Computed values

Sr₃Ir₂In₃ in Cmcm by r²SCAN → unscreened intraband plasma energy 2.78 eV, minimum unscreened plasma energy over polarizations 1.44 eV, lowest plasmon excitation energy 10.99 eV, −Re(ε)/Im(ε) at a wavelength of 633 nm 0.06, total solar absorptance of an opaque surface 44 %, daylight transmittance of a 10 nm film 31 %
ScTiIn2 in P4/mmm by r²SCAN → unscreened intraband plasma energy 3.67 eV, minimum unscreened plasma energy over polarizations 1.81 eV, lowest plasmon excitation energy 13.13 eV, total solar absorptance of an opaque surface 48 %, daylight transmittance of a 10 nm film 26 %, hyperbolic bandwidth 0.00 eV